Q: What does HSE06@PBE give for a (010) slab of monoclinic ordered Ge0.5Si0.5O2 in P21/c, no. 14 (4.4 Å thick film)?
A: The calculated lowest direct bandgap is 4.822 eV.